First-principles data

Within MACE-MPA-0 (machine-learned potential), Sc2SeP in R-3m, no. 166 is found to have a formation energy from the elements of -1.64 eV atom⁻¹.